Calculated properties

[transition-state theory on rev-vdW-DF2//r2SCAN+rVV10] clean W(110), reaction Mo(NMe2)4 → C8H23MoN4* + H* (by C-H scission; Mo(NMe2)4 = tetrakis(dimethylamido)molybdenum) at a full inhibitor layer of aniline (bound by aniline → C6H6N* + ½ H2; 2.7 per nm²), less one molecule per cell,, cell footprint 1.48 nm², gas pressure set to 10 Pa (remark: not checked against measurements; an unconfirmed saddle; its electronic state is in doubt; with estimated vibrations): kB T² d ln k/dT for the reaction from the adsorbed state at 250 °C = 0.53 eV, log10 k_fwd (k_fwd in s⁻¹, adsorbed reactant) at 250 °C = 3.5
[transition-state theory on rev-vdW-DF2//r2SCAN+rVV10] (2×1)-reconstructed Si₀.₅Ge₀.₅(100) with each dimer atom capped by one H, reaction GeCl4 → GeCl3* + Cl* (opening one of the surface's Si-Ge bonds), cell footprint 1.22 nm², gas pressure set to 10 Pa (remark: this method missed its lab check on sticking probabilities; a lower path may exist; an upper limit; one random arrangement of the alloy; other bonds change too; the product can fall back, so it assumes a further step that takes 1 s; the product may have a lower form; with estimated vibrations): log10 of the net turnover frequency in s⁻¹ at 150 °C, neglecting competing reactions = -14.8, log10 of the net turnover frequency in s⁻¹ at 250 °C, neglecting competing reactions = -14.4, log10 of the net turnover frequency in s⁻¹ at 350 °C, neglecting competing reactions = -14.0, log10 of the net turnover frequency in s⁻¹ at 450 °C, neglecting competing reactions = -13.8
[HSE06-D3(BJ)//r2SCAN+rVV10] amorphous SiO₂ film surface with an areal OH density of 4.1/nm², reaction O-[C3H9Si]* + Ru(EtCp)(NC4H4) → O-Ru(NC4H4)* + [C3H9Si]EtCp (Ru(EtCp)(NC4H4) = (ethylcyclopentadienyl)(pyrrolyl)ruthenium) at a full inhibitor layer of (dimethylamino)trimethylsilane (bound by SiMe3(NMe2) + H* → SiC3H9* + C2H7N; 2.8 per nm²), less one molecule per cell,, 1.45 nm² surface unit cell (remark: not checked against measurements; one patch of a glass that a learned potential made; the slab has a lower form): reaction energy from the separated reactants to the adsorbed products = 2.78 eV, net reaction energy with reactants and products at infinite separation = 3.67 eV
[transition-state theory on rev-vdW-DF2//r2SCAN+rVV10] amorphous HfO2 with 6.7 OH per nm², HfCl4 adsorbed on a full inhibitor layer of butyl(dimethylamino)dimethylsilane (bound by SiMe2(nBu)(NMe2) + H* → SiC6H15* + C2H7N; 2.5 per nm²), 1.19 nm² cell (remark: not checked against measurements; one patch of a glass that a learned potential made; with estimated vibrations): log10 of the rate coefficient for molecular desorption in s⁻¹ at 150 °C = 12.3
[transition-state theory on r2SCAN+rVV10] pristine TiN(100), reaction Ru(tmm)(CO)3 → Ru(tmm)(CO)2* + CO* (Ru(tmm)(CO)3 = tricarbonyl(trimethylenemethane)ruthenium) at a full inhibitor layer of p-toluidine (bound by toluidine → C7H8N* + ½ H2; 5.6 per nm²), less one molecule per cell,, cell footprint 1.78 nm², gas pressure set to 10 Pa (remark: not checked against measurements; from a constrained structure, not a true saddle; its electronic state is in doubt; the final products' energy is unknown; with estimated vibrations): log10 of the net turnover frequency in s⁻¹ at 150 °C, neglecting competing reactions = -52.2, log10 of the net turnover frequency in s⁻¹ at 250 °C, neglecting competing reactions = -42.7, log10 of the net turnover frequency in s⁻¹ at 350 °C, neglecting competing reactions = -36.2
[r2SCAN+rVV10] pristine NiAl(110), reaction Ru(dmbd)(CO)3 → Ru(dmbd)(CO)2* + CO* (Ru(dmbd)(CO)3 = tricarbonyl(2,3-dimethylbutadiene)ruthenium), 0.92 nm² surface unit cell (remark: this method missed its lab check on barriers; a higher saddle may lie on the way): ΔE‡ relative to the separated reactants = -1.67 eV
[transition-state theory on rev-vdW-DF2//r2SCAN+rVV10] clean Cu(111), reaction Ru(EtCp)2 → C14H17Ru* + H* (by C-H scission; Ru(EtCp)2 = bis(ethylcyclopentadienyl)ruthenium) at a full inhibitor layer of 1,2,4-triazole (bound by triazole → C2H2N3* + ½ H2; 5.4 per nm²), cell footprint 1.48 nm², gas pressure set to 10 Pa (remark: not checked against measurements; a lower path may exist; the inhibitors move aside, over an unknown barrier; with estimated vibrations): kB T² d ln k/dT for the reaction from the adsorbed state at 250 °C = 2.01 eV, log10 k_fwd (k_fwd in s⁻¹, adsorbed reactant) at 250 °C = -5.5, lg(k_rev/s⁻¹), T = 250 °C = 6.2, log10 of the fraction of impinging molecules that react at 250 °C = -17.4
[r2SCAN+rVV10] amorphous Al₂O₃ film surface with an areal OH density of 7.2/nm², reaction O-H* + WOCl4 → O-WOCl3* + HCl at a full inhibitor layer of (dimethylamino)trimethylsilane (bound by SiMe3(NMe2) + H* → SiC3H9* + C2H7N; 2.7 per nm²), less one molecule per cell,, 1.11 nm² surface unit cell (remark: not checked against measurements; one patch of a glass that a learned potential made; the slab has a lower form): ΔE‡ relative to the separated reactants = -0.80 eV, activation energy Ea referenced to the adsorbed state = 0.54 eV, shift of the transition-state energy by the inhibitor, inhibited less uninhibited surface, each at its best site = 0.57 eV, reaction energy from the separated reactants to the adsorbed products = -1.43 eV, net reaction energy with reactants and products at infinite separation = -1.20 eV
[transition-state theory on r2SCAN+rVV10] (0001) surface of wurtzite CoO bearing 5.7 bridging OH groups per square nanometre, representing cobalt native oxide, reaction Ru(tmm)(CO)3 → Ru(tmm)(CO)2* + CO (Ru(tmm)(CO)3 = tricarbonyl(trimethylenemethane)ruthenium) at a full inhibitor layer of (dimethylamino)trimethylsilane (bound by SiMe3(NMe2) + H* → SiC3H9* + C2H7N; 2.8 per nm²), less one molecule per cell,, cell footprint 1.40 nm², gas pressure set to 10 Pa (remark: not checked against measurements; with estimated vibrations): log10 of the net turnover frequency in s⁻¹ at 150 °C, neglecting competing reactions = -13.3, log10 of the net turnover frequency in s⁻¹ at 250 °C, neglecting competing reactions = -10.9, log10 of the net turnover frequency in s⁻¹ at 350 °C, neglecting competing reactions = -9.2
[optB88-vdW//r2SCAN+rVV10] bare W₂N(001) with the tetragonal β-Mo₂N structure, reaction Ru(tmm)(CO)3 → C7H5O3Ru* + H* (by C-H scission, on the surface's metal atoms; Ru(tmm)(CO)3 = tricarbonyl(trimethylenemethane)ruthenium), 1.46 nm² surface unit cell (remark: r2SCAN+rVV10 missed its lab check on barriers; its electronic state is in doubt; the slab has a lower form): ΔE‡ relative to the separated reactants = -3.56 eV
[transition-state theory on HSE06-D3(BJ)//r2SCAN+rVV10] (110) face of silicon in which every outermost atom carries one hydrogen atom, MoCl5 adsorbed, cell footprint 1.25 nm², gas pressure set to 10 Pa (remark: not checked against measurements; its electronic state is in doubt): log10 θ_mol,eq (fractional, non-reactive) at 250 °C = -7.6
[rev-vdW-DF2//r2SCAN+rVV10] clean Ru(0001), reaction Ru(tmm)(CO)3 → Ru(tmm)(CO)2* + CO* (Ru(tmm)(CO)3 = tricarbonyl(trimethylenemethane)ruthenium) at a full inhibitor layer of butyl(dimethylamino)dimethylsilane (bound by SiMe2(nBu)(NMe2) → SiC8H20N* + ½ H2; 1.9 per nm²), 1.57 nm² surface unit cell (remark: not checked against measurements; the inhibitors move aside, over an unknown barrier; the top may be a constrained point on the way into the layer): ΔE‡ relative to the separated reactants = 0.08 eV, shift of the transition-state energy by the inhibitor, inhibited less uninhibited surface, each at its best site = 3.42 eV